When a surface Al atom (bonded to 9 Al, and to Zr of the adsorbate; level with the adsorbate-free surface's top heavy atom; one of 2 alike) beside intact adsorbed ZrCl4 on bare (111)-oriented aluminum surface (coverage 0.91 × 10¹⁴ cm⁻²) is calculated with r2SCAN on r2SCAN+rVV10 geometries, the ground-state Bader charge of Al is -0.13 e and the Bader charge on Al in the core-hole state, including the charge of the hole is -1.57 e. We ran r2SCAN+rVV10 on Zn at the Sb position (Zn$_{\mathrm{Sb}}$) in rhombohedral antimony telluride in R$\bar{3}$m, No. 166 and found that its nearest-neighbor Zn-Te distance (charge state -1) is 2.64 angstrom and its distance of the Zn atom from the lattice site, charge -1 is 0.63 angstrom. When the gas-phase dissociative electron attachment e⁻ + ZrI4 → ZrI3⁻ + I is calculated with PBE0-D3(BJ)//ωB97X-D3(BJ) (remark: not checked against measurements; a ground state's spin is unsure), the thermodynamic threshold energy at 0 K is 1.59 eV. We ran r²SCAN on calcium- and tantalum-codoped wurtzite GaN, with 33.3% and 16.7% of cation sites occupied, respectively (zero pressure, single Ga$_{24}$Ca$_{16}$Ta$_8$N$_{48}$ SQS realization, lowest switching path found with all atoms free to move independently, 48 f.u.) (remark: not checked against measurements) and found that its energy barrier for polarization reversal is 31.0 meV per formula unit. We ran r²SCAN on V_O near the a-Al$_2$O$_3$/a-SiO$_2$ interface (within a-Al$_2$O$_3$, 4.1 Å beyond interface 2, first shell of 3 Al) (remark: one site in one model; includes a wider rearrangement of the stack; not converged with the cell's size; an unsure charge correction; a lower structure may be missing; the same calculation in HSE06 missed its lab check) and found that its trap energy E$_T$ − E$_V$ for the +2/0 transition, with respect to the a-Al$_2$O$_3$ valence band is 3.44 eV. We ran ωB97X-D3(BJ) on the transition state of the gas-phase reaction Ru(C2H5)Cp(CO)2 + C6H5OH → Ru(OC6H5)(C2H5)(CO)2 + CpH (singlet path; second reactant: a molecular model of a phenolic hydroxyl; surface modeled: an oxidised carbon mask, or a resist) and found that its bond-breaking Ru···C distance is 2.44 angstrom, its Ru–C Mayer BO (bond being broken) is 0.75, its bond-breaking H···O distance is 1.31 angstrom, its H–O Mayer BO (bond being broken) is 0.31, its forming Ru–O bond length is 2.08 angstrom and its Mayer bond order of the forming Ru-O bond is 0.38. When tetragonal P42/nmc ZrO$_2$ containing 6.25 Sr atoms per 100 cation sites and 3.12 compensating vacancies per 100 O sites (dopants successively filling adjacent cation sheets normal to the polar phase's [010] direction) (Zr$_{30}$Sr$_2$O$_{62}$ supercell, zero stress) is calculated with HSE (remark: not checked against measurements), the ε$_∞$ (mean) is 4.62. When the ring-opening step cyclo[C(C)CCHCHCH]* → CHCHCHC(C)C* on Ni/Si-terminated NiSi(111) is calculated with RPBE//rev-vdW-DF2 (remark: the surface itself rearranges), the intrinsic activation energy of the surface step, from the adsorbed reactant is 1.88 eV.